Simulation summary

BaN (#12) by r²SCAN+rVV10 → formation energy -0.65 eV atom⁻¹
HfNb₂Mo (#71) by r2SCAN meta-GGA → reflectance at 450 nm 53 %, reflectance at 550 nm 55 %, reflectance at 633 nm 58 %, reflectance at 650 nm 58 %
FeIr₂ (#8) by r2SCAN meta-GGA → ⟨V_Bader⟩(Fe) 10.0 Å³, ⟨V_Bader⟩(Ir) 15.5 Å³
YAl4 (Imma) by r2SCAN meta-GGA → C44 52.3 GPa, C55 49.4 GPa, C66 68.4 GPa
FrScPuSe5 (Cmcm) by r²SCAN+rVV10 → shortest Se–Se distance 2.35 Å, nearest-neighbour Sc–Se distance 2.69 Å, nearest-neighbour Pu–Se distance 2.89 Å, nearest-neighbour Fr–Se distance 3.66 Å
SrRh2Si9 (C2/c) by r2SCAN meta-GGA → V/N 17.1 Å3/atom
TmBi₂O₄Br (#123) by r2SCAN meta-GGA → ⟨V_Bader⟩(Tm) 12.0 Å³, ⟨V_Bader⟩(Bi) 20.0 Å³, ⟨V_Bader⟩(O) 13.0 Å³, ⟨V_Bader⟩(Br) 32.5 Å³
CuNi₆S₈ (#148) by r2SCAN meta-GGA → number of electrons in occupied 3d states per Cu atom 9.7, Cu 3d-band center vs. E_F (occupied states) -2.28 eV, number of electrons in occupied 3d states per Ni atom 8.6, Ni 3d-band center vs. E_F (occupied states) -2.62 eV, number of electrons in occupied 3p states per S atom 4.6, S 3p-band center vs. E_F (occupied states) -4.38 eV